First-principles data

Q: What does GGA-PBE give for a (10-10)-oriented wurtzite InAs surface (space group P63mc, no. 186) (11.2 Å film)?
A: The E_vac − E_CBM is 4.2 eV.
Measurements on InAs (F-43m) find an electron affinity of 4.9 eV (300 K).